- tetragonal U2RuC2 in I4/mmm, tetragonal, boron substitutional on carbon, 1-in-10 replacement: DFT (LDA) mean density of states in a window of roughly ±0.4 eV centred on E_F 1.527 states/eV per atom, total spin moment per cell 0.000 Bohr magnetons, highest spin moment of any atom 0.000 Bohr magnetons
- cubic Mn7Fe9 in Pm-3m, cubic, chromium substitutional on iron (next to 8 Fe), 1-in-18 replacement: DFT (r2SCAN) (remark: doubtful) mean density of states in a window of roughly ±0.4 eV centred on E_F 0.981 states/eV per atom, spin polarization P close to the Fermi level 38.48 %, total spin moment per cell 55.08 Bohr magnetons, highest spin moment of any atom 2.476 Bohr magnetons
- CrPt5As in P4/mmm, Au substituting for Pt (12-fold site), 1 in 20: SOGGA mean density of states in a window of roughly ±0.4 eV centred on E_F 0.748 states/eV per atom, spin polarization P close to the Fermi level 67.17 %, total spin moment per cell 13.48 Bohr magnetons, highest spin moment of any atom 2.976 Bohr magnetons
- Rh4Cu5 in I4/mmm: N12 mean density of states in a window of roughly ±0.4 eV centred on E_F 1.096 states/eV per atom
- YSc2Al in P4/mmm, neutral Al-on-Y antisite, 32-atom cell: DFT (PBEsol) mean density of states in a window of roughly ±0.4 eV centred on E_F 1.190 states/eV per atom
- Sn3Ge5 in P-4m2: hybrid DFT (HSE06) mean density of states in a window of roughly ±0.4 eV centred on E_F 0.036 states/eV per atom
- tetragonal La2Rh3AuGa4 in P-4m2, tetragonal, neutral rhodium vacancy (4-fold site), 30-site supercell: rMS-RPBEl mean density of states in a window of roughly ±0.4 eV centred on E_F 0.675 states/eV per atom
- tetragonal RhPt2Zn4 in I4/mmm, tetragonal, aluminum substitutional on zinc, 12.5% Al substitution: HISS mean density of states in a window of roughly ±0.4 eV centred on E_F 0.223 states/eV per atom
- tetragonal W3Mo in P4/mmm, tetragonal: DFT (r2SCAN) mean density of states in a window of roughly ±0.4 eV centred on E_F 0.453 states/eV per atom
- tetragonal La2Ir4CuSi3 in P-4m2, tetragonal, neutral iridium vacancy (site 2 of 3), 30-site supercell: r2SCAN+SOC mean density of states in a window of roughly ±0.4 eV centred on E_F 0.497 states/eV per atom
- monoclinic Mg2La3Ga9 in C2/m, monoclinic, neutral antisite lanthanum on the gallium sublattice (12-fold site), 28-site supercell: hybrid DFT (HSE06) mean density of states in a window of roughly ±0.4 eV centred on E_F 0.349 states/eV per atom
- Fe3Co4Pt in I4/mmm: hybrid DFT (HSE06) mean density of states in a window of roughly ±0.4 eV centred on E_F 0.366 states/eV per atom, spin polarization P close to the Fermi level -40.58 %, highest spin moment of any atom 3.426 Bohr magnetons
- ScPt5Si in P4/mmm, neutral Pt vacancy (11-fold site), 28-atom cell: TM mean density of states in a window of roughly ±0.4 eV centred on E_F 0.332 states/eV per atom
- cubic MgAgCuIn in F-43m, cubic: sX-LDA mean density of states in a window of roughly ±0.4 eV centred on E_F 0.208 states/eV per atom
- CsF2 in I4/mmm: r2SCAN+D3(BJ) mean density of states in a window of roughly ±0.4 eV centred on E_F 0.564 states/eV per atom
- monoclinic La2Pd3Ge5 in C2/c, monoclinic: DFT (PBEsol) mean density of states in a window of roughly ±0.4 eV centred on E_F 0.342 states/eV per atom
- YGaGe in P3m1: optB88-vdW mean density of states in a window of roughly ±0.4 eV centred on E_F 0.199 states/eV per atom
- orthorhombic dicalcium cuprate in Immm, orthorhombic: DFT (PBEsol) mean density of states in a window of roughly ±0.4 eV centred on E_F 0.127 states/eV per atom
- anti-CdI2-type dititanium oxide: r2SCAN+SOC mean density of states in a window of roughly ±0.4 eV centred on E_F 0.356 states/eV per atom
- triclinic ZnIn4Ga5 in P1, triclinic, cadmium substitutional on gallium (site 1 of 5), 1-in-15 replacement: hybrid DFT (HSE06) mean density of states in a window of roughly ±0.4 eV centred on E_F 0.352 states/eV per atom
- tetragonal Zr2FePd9 in P4/mmm, tetragonal: DFT (r2SCAN) mean density of states in a window of roughly ±0.4 eV centred on E_F 0.348 states/eV per atom, spin polarization P close to the Fermi level -24.60 %, highest spin moment of any atom 3.699 Bohr magnetons
- hexagonal Yb7Au3 in P63mc, hexagonal, yttrium substitutional on ytterbium (site 1 of 3), 1-in-28 replacement: DFT (r2SCAN) (remark: doubtful: two programs disagree under PBEsol) mean density of states in a window of roughly ±0.4 eV centred on E_F 6.131 states/eV per atom
- rhombohedral Mg8LaSb6 in R-3, rhombohedral: DFT (PBEsol) mean density of states in a window of roughly ±0.4 eV centred on E_F 0.204 states/eV per atom, Hill shear modulus 19.71 GPa, E_Hill 51.54 GPa, second-order elastic constant C11 70.32 GPa, second-order elastic constant C12 40.94 GPa, second-order elastic constant C13 27.51 GPa
- lautite (CuAsS): TM mean density of states in a window of roughly ±0.4 eV centred on E_F 0.094 states/eV per atom
- orthorhombic NiCu5 in Amm2, orthorhombic, neutral antisite copper on the nickel sublattice, 36-site supercell: DFT (PBEsol) mean density of states in a window of roughly ±0.4 eV centred on E_F 0.476 states/eV per atom
- C15 TiCo2: AM05 mean density of states in a window of roughly ±0.4 eV centred on E_F 1.408 states/eV per atom
- La2Pt4AuSn3 in P-4m2: HISS mean density of states in a window of roughly ±0.4 eV centred on E_F 0.478 states/eV per atom
- hexagonal La6RhTe2 in P-62m, hexagonal, bromine substitutional on tellurium, 25% Br substitution: mBEEF mean density of states in a window of roughly ±0.4 eV centred on E_F 1.003 states/eV per atom
- orthorhombic AlSi2O6 in C222, orthorhombic: DFT (LDA) mean density of states in a window of roughly ±0.4 eV centred on E_F 0.574 states/eV per atom
- trigonal HfTa3Nb2N6 in P3m1, trigonal, neutral interstitial nitrogen, 48-site supercell: BEEF-vdW mean density of states in a window of roughly ±0.4 eV centred on E_F 0.229 states/eV per atom
- orthorhombic Hf4Zr3Ti in Pmn21, orthorhombic, scandium substitutional on zirconium (site 1 of 2), 1-in-12 replacement: hybrid DFT (HSE06) mean density of states in a window of roughly ±0.4 eV centred on E_F 0.633 states/eV per atom
- tetragonal Sr2Rh3PdGe4 in P-4m2, tetragonal, neutral interstitial hydrogen, 30-site supercell: DFT (r2SCAN) mean density of states in a window of roughly ±0.4 eV centred on E_F 0.560 states/eV per atom